Calculated properties

## CH3CH2I* → C2H5* + I* on Rh(111) at a MeCp precoverage of 1.9 nm⁻², 1.57 nm² cell
rev-vdW-DF2 results
C-I bond length in the transition state (breaking bond): 2.85 Å
rigid-slab imaginary frequency at the first-order saddle point, given as a positive number: 284 cm⁻¹
net atomic Bader charges summed over the adsorbate in the transition state: -0.05 e
zero-point energy contribution to the forward activation barrier: -0.08 eV